According to TASK, La substituting for Si near the interface between Si4O5N2 and Si(001) (1.5 Å deep in the a-Si4O5N2 layer measured from interface 2, bonded to 1 N and 3 O) (remark: one site in one model; the same calculation in HSE06 missed its lab check) has a Hubbard U of the defect level, U_eff, with q = 0 as the middle charge state of 0.78 eV.

At the r2SCAN on r2SCAN+rVV10 geometries level, a C atom (in C2H6In; bonded to 3 H and In; one of 2 alike) of the adsorbed product of the step O-H* + InMe3 → O-InMe2* + CH4 on hydroxylated (-111) surface of monoclinic ZrO2 (2.3 terminal OH/nm², 2.3 bridging OH/nm², 2.3 H2O/nm²) (surface coverage 0.75 nm⁻²) (remark: the product may have lower forms) shows a ground-state Bader charge of C of -0.34 e, a Q_Bader of C (final state, incl. core-hole charge) of -1.18 e, an adsorbate's uptake of Bader electrons in response to core ionisation (overstates the charge transfer) of 0.13 and a range of initial-state C 1s core-level shifts among like atoms (max − min) of 0.15 eV.

At the harmonic transition-state theory on r2SCAN+rVV10//rev-vdW-DF2 level, the bond-breaking step that turns adsorbed SiHF3 into adsorbed SiF3 plus hydrogen adatom on Co/Si-terminated CoSi2(110) (remark: the same calculation in rev-vdW-DF2 missed its lab check on barriers; it probably has a faster way to split) shows a log₁₀ of the forward rate constant kf (s⁻¹) at 200 °C of 6.9, a log₁₀ of the forward rate constant kf (s⁻¹) at 300 °C of 7.8, a log₁₀ of the forward rate constant kf (s⁻¹) at 400 °C of 8.4, a log10 of the reverse rate coefficient in s⁻¹ per surface site at 300 °C, for unit coverages of the reacting species of 0.0 and a log10 of the reactive sticking coefficient at 300 °C of -5.1.

At the binary-encounter-Bethe (BEB) theory on G0W0 levels//ωB97X-D3(BJ) level, gaseous NbEtF4 (name: ethyltetrafluoroniobium) (remark: not checked against measurements) shows an electron-impact ionization rate constant (Maxwellian EEDF, Te = 2 eV) of 1e-16 m³/s, an electron-impact ionization rate constant (Maxwellian EEDF, Te = 3 eV) of 1.2e-15 m³/s, an electron-impact ionization rate constant (Maxwellian EEDF, Te = 5 eV) of 1.1e-14 m³/s and an electron-impact ionization rate constant (Maxwellian EEDF, Te = 10 eV) of 7.3e-14 m³/s.